Computed values

## strontium thorium zirconium nitride (Sr2ThZrN4) (space group P2/m, No. 10)
r2SCAN shifted to the HSE06 gap results
static refractive index n(0): 2.76
ion-clamped dielectric constant: 7.60
n(589 nm): 2.97
Δn(λ → ∞): 0.253
Δn at 589 nm: 0.297
absorption threshold for vertical transitions at α = 1 μm⁻¹: 1.08 eV